First-principles data

At the rVV10 level, Ga2SnSi3O11 (P1) shows a bulk modulus of 46 GPa. According to MACE-MPA-0 (machine-learned potential), tetragonal Ni8Al3B (nickel aluminum boride) (P422) has a bulk modulus of 155 GPa. At the MACE-MPA-0 (machine-learned potential) level, monoclinic Cu10InSn intermetallic (C2/m) shows a bulk modulus of 114 GPa. At the r2SCAN+rVV10 level, monoclinic Sn2TeS2 (C2/m) shows a bulk modulus of 35 GPa. According to MACE-MPA-0 (machine-learned potential), In2AlPSb2 (I-4m2) has a bulk modulus of 51 GPa. At the HISS level, KRbLaYTeS3 (Pm) shows a bulk modulus of 37 GPa. At the MACE-MPA-0 (machine-learned potential) level, cubic W6AlGe (tungsten aluminum germanide) (Pm-3) shows a bulk modulus of 321 GPa. At the PET-MAD-S 1.6+D3(BJ) (machine-learned potential) level, rhombohedral KAsTe2 (R3m) shows a bulk modulus of 33 GPa. At the DFT-PBEsol level, orthorhombic LaLuSe3 (lanthanum lutetium selenide) (Pnma) shows a bulk modulus of 61 GPa. At the MACE-MPA-0 (machine-learned potential) level, monoclinic Al4Se3S2 (C2/m) shows a bulk modulus of 50 GPa. According to PET-OMat-S (machine-learned potential), monoclinic MgCu2InGaS5 (Cm) has a bulk modulus of 65 GPa. According to PET-MAD-S 1.6 (machine-learned potential), hexagonal HfTaNb4N6 (hafnium tantalum niobium nitride) (P-6m2) has a bulk modulus of 247 GPa. According to DFT-PBEsol, trigonal Li3Lu2ScSe6 (lithium lutetium scandium selenide) (P-31m) has a bulk modulus of 46 GPa. According to PET-OMAD-S (machine-learned potential), trigonal CGeSi4 (P3m1) has a bulk modulus of 101 GPa. According to DFT-HSE06, tetragonal HfPt2Au intermetallic (I4/mmm) has a bulk modulus of 220 GPa. According to DFT-PBEsol, rhombohedral CaScSeS (R3m) has a bulk modulus of 76 GPa. At the SevenNet-l3i5 (machine-learned potential) level, monoclinic Ca2AlGaO5 (calcium aluminum gallium oxide) (Cm) shows a bulk modulus of 123 GPa. At the PET-MAD-S 1.6 (machine-learned potential) level, trigonal Hg3Cd3SeTe5 (P3m1) shows a bulk modulus of 39 GPa. At the DFT-PBEsol level, monoclinic ordered Zn0.75Hg0.25S0.75Se0.25 (Pm) shows a bulk modulus of 69 GPa. According to DFT-PBEsol, tetragonal CdIn5 intermetallic (P4/mmm) has a bulk modulus of 46 GPa. As measured, TiN (Fm-3m) has a bulk modulus of 292 GPa. At the DFT-PBEsol level, cubic TiN (titanium nitride) (Pm-3m) shows a bulk modulus of 222 GPa. According to PET-MAD-S 1.6 (machine-learned potential), trigonal CGe9Si2 (P3m1) has a bulk modulus of 78 GPa. According to MACE-MPA-0 (machine-learned potential), tetragonal BaZrCo2 intermetallic (P4/mmm) has a bulk modulus of 69 GPa. At the PET-OMat-S (machine-learned potential) level, orthorhombic La3Zn2Ge (lanthanum zinc germanide) (Cmmm) shows a bulk modulus of 50 GPa. At the PET-MAD-S 1.6 (machine-learned potential) level, cubic Fr2AgBiBr6 (francium silver bismuth bromide) (Fm-3m) shows a bulk modulus of 27 GPa. At the DFT-r2SCAN level, cubic Li3SbO4 (P-43n) shows a bulk modulus of 63 GPa. At the DFT-PBEsol level, trigonal SrScPt2Ga2 intermetallic (P-3m1) shows a bulk modulus of 86 GPa. According to rVV10, rhombohedral BaSr2I6 (barium strontium iodide) (R-3m) has a bulk modulus of 14 GPa. According to DFT-HSE06, tetragonal VGaFe2 intermetallic (P4/mmm) has a bulk modulus of 244 GPa. At the PET-MAD-S 1.6+D3(BJ) (machine-learned potential) level, tetragonal Ba2MgF6 (barium magnesium fluoride) (I4/mmm) shows a bulk modulus of 70 GPa. According to MACE-MPA-0 (machine-learned potential), In2Al5P4As3 (R3m) has a bulk modulus of 80 GPa. According to DFT-HSE06, trigonal PdNi2InSb (palladium nickel indium antimonide) (P3m1) has a bulk modulus of 133 GPa.